Q: What does r2SCAN give for a Ga atom (bonded to 4 O; 3.43 Å from the defect) at interstitial H (charge +1; as a hydroxyl; nearest metals Zn at 2.5 Å, In at 2.7 Å, Ga at 3.2 Å, Ga at 3.4 Å and Zn at 3.5 Å) in low-density a-InGaZnO4 (ρ = 5.24 g/cm³) (remark: such values missed their lab check; a learned potential made the glass)?
A: The ⁷¹Ga quadrupole coupling C_Q (eQV_zz/h) is 18.9 MHz and the asymmetry parameter of the nuclear quadrupole interaction is 0.69.

Q: What does r2SCAN give for a Ga atom (bonded to 4 O; to 5 O without the defect; 2.61 Å from the defect) at an O vacancy (charge +2; the missing O was bonded to 3 Ga; nearest metals Ga at 2.6 Å, Ga at 2.8 Å, Ga at 2.8 Å, Ga at 3.0 Å and Ga at 3.2 Å) in amorphous Ga2O3 (remark: such values missed their lab check; a learned potential made the glass)?
A: The ⁷¹Ga quadrupole coupling C_Q (eQV_zz/h) is 12.1 MHz and the asymmetry parameter of the nuclear quadrupole interaction is 0.31.

Task: estimate the LAK on r²SCAN geometries result for a Ga atom (bonded to 4 O; 3.04 Å from the defect) at an O vacancy (charge +2; the missing O was bonded to 1 In, 2 Ga and 1 Zn; nearest metals Ga at 2.1 Å, Ga at 2.2 Å, In at 2.7 Å, Ga at 3.0 Å and Zn at 3.1 Å) in amorphous multicomponent oxide with In, Ga and Zn cations in a mole ratio of 2:1:1 (remark: such values missed their lab check; a learned potential made the glass; includes a lasting rearrangement of the glass).
Answer: ⁷¹Ga quadrupole coupling C_Q (eQV_zz/h) 22.2 MHz

Task: estimate the LAK on r²SCAN geometries result for a Ga atom (bonded to 5 O; 3.68 Å from the defect) at an O vacancy holding one H (charge -1; as H on metal; the missing O was bonded to 1 Ga and 3 Zn; nearest metals Ga at 1.6 Å, Zn at 1.6 Å, Ga at 2.0 Å, Ga at 3.2 Å and Ga at 3.3 Å) in amorphous multicomponent oxide with In, Ga and Zn cations in a mole ratio of 1:3:2 (remark: such values missed their lab check; a learned potential made the glass; it may ionize in a larger cell; metals trap two of the electrons, and in HSE06 such forms are almost never as stable as charge +1).
Answer: ⁷¹Ga quadrupole coupling C_Q (eQV_zz/h) 35.8 MHz

Q: What does LAK on r²SCAN geometries give for a Ga atom (bonded to 4 O; 3.28 Å from the defect) at interstitial H (charge -1; as a hydroxyl; nearest metals Ga at 2.6 Å, Zn at 2.7 Å, Ga at 3.1 Å, Ga at 3.2 Å and Ga at 3.3 Å) in a-GaZnO (Ga:Zn = 5:1) (remark: such values missed their lab check; a learned potential made the glass; metals trap two of the electrons, and in HSE06 such forms are almost never as stable as charge +1; includes a lasting rearrangement of the glass)?
A: The ⁷¹Ga quadrupole coupling C_Q (eQV_zz/h) is 25.4 MHz.

Q: What does HSE06 on r²SCAN geometries give for a Ga atom (bonded to 4 O; 3.33 Å from the defect) at an O vacancy holding one H (charge -1; as H on metal; the missing O was bonded to 1 In, 1 Ga and 1 Zn; nearest metals In at 2.0 Å, Zn at 2.1 Å, Ga at 2.6 Å, Ga at 3.2 Å and Zn at 3.5 Å) in amorphous multicomponent oxide with In, Ga and Zn cations in a mole ratio of 1:2:1 (remark: such values missed their lab check; a learned potential made the glass; metals trap two of the electrons, and in HSE06 such forms are almost never as stable as charge +1; includes a lasting rearrangement of the glass)?
A: The ⁷¹Ga quadrupole coupling C_Q (eQV_zz/h) is 10.0 MHz.

Q: What does r2SCAN give for a Ga atom (bonded to 5 O at 1.86 to 2.05 Å) in amorphous multicomponent oxide with In, Ga and Zn cations in a mole ratio of 3:1:2 (pristine structure from quench run 5) (remark: such values missed their lab check; a learned potential made the glass)?
A: The ⁷¹Ga quadrupole coupling C_Q (eQV_zz/h) is -18.6 MHz and the asymmetry parameter of the nuclear quadrupole interaction is 0.74.

Q: What does LAK on r²SCAN geometries give for a Ga atom (bonded to 4 O at 1.80 to 1.92 Å) in amorphous multicomponent oxide with In, Ga and Zn cations in a mole ratio of 1:1:2 (pristine structure from quench run 4) (remark: such values missed their lab check; a learned potential made the glass)?
A: The ⁷¹Ga quadrupole coupling C_Q (eQV_zz/h) is 17.3 MHz.